MoO2F adsorbed on Mo(110) precovered with 7.1 C per nm², 1.12 nm² cell | rev-vdW-DF2 (remark: the surface itself rearranges; the layer has a lower arrangement that the search missed; the search may have missed a lower arrangement of the layer; may include a further rebuilding of the surface) | shortest bond from adsorbate Mo to surface Mo 2.92 Å | shortest interfacial O–Mo bond, adsorbate O to surface Mo 1.84 Å | Mo–F bond length in the adsorbate 1.90 Å | length of the longest Mo-O bond within the adsorbed species 1.97 Å